Task: estimate the r²SCAN+rVV10 result for the NiCl2 bilayer.
Answer: interlayer separation energy 0.217 J m-2, shear-mode force constant per unit area 11.5 GPa/nm and vertical gap between the layers' outermost atomic centres 3.11 Å

Q: What does r²SCAN+rVV10 give for the hexagonal magnesium(10-10)/cubic niobium-germanium(100) interface, lattice match 2?
A: The work of interfacial separation is 2.58 J m-2, the shortest distance across the interface is 2.56 Å and the contact potential difference is -0.322 eV.

Q: What does r²SCAN+rVV10 give for a palladium(111) coating on β-gallia-structured gallium oxide (100) (remark: this method failed a lab check: a work of adhesion's change between two substrates)?
A: The work of separation (WoS) is 0.990 J m-2, the work of adhesion (limited to the metal's work of cohesion) is 0.991 J m-2 and the wetting angle θ is 118 degrees.

When Ti on Ge is measured, the Schottky barrier for electrons is 0.56 eV (n-type).
Q: What does r²SCAN with HSE06 band edges give for the titanium/germanium(110) metal-semiconductor junction?
A: The E_c − E_F at the interface is 0.526 eV and the E_F − E_v at the interface is 0.126 eV.